Calculated properties

Formula & System & Functional & Remark & Result \\
\hline
a free-standing (001) film of 3 cation layers cut from tetragonal (P42/nmc) HfO2 & indexed on a 3.6 × 3.6 × 5.2 Å cell, bare, held to its symmetry & HSE06 on r²SCAN+rVV10 geometries & not checked against measurements; keeps its phase only while its symmetry is held; the k-mesh can miss a band edge & electron affinity (from the bulk band edge, mean of both faces) 2.55 eV \\
free-standing (101) slab of polar orthorhombic (Pca21) ZrO$_2$ with 8 cation layers & c-axis polarization, NH-for-O substitution on both sides of the slab (1 per side, cell area 37 Å²) & HSE06 on r²SCAN+rVV10 geometries & not checked against measurements; it may have no barrier to the lower form; sensitive to the arrangement of H; only metastable; the k-mesh can miss a band edge & electron affinity (from the bulk band edge, polarization's positive face) 0.55 eV; electron affinity (from the bulk band edge, polarization's negative face) 2.98 eV \\
free-standing Hf$_{0.5}$Zr$_{0.5}$O$_2$ slab (parent phase: monoclinic P21/c, orientation: (001), cation layers: 6) & alternating planes of hafnium and zirconium, oxygen atoms added as peroxide, 1 on each face per 27 Å² cell & HSE06 on r²SCAN+rVV10 geometries & not checked against measurements; the k-mesh can miss a band edge & electron affinity (from the bulk band edge, face with the higher vacuum level) 3.20 eV; electron affinity (from the bulk band edge, face with the lower vacuum level) 2.86 eV \\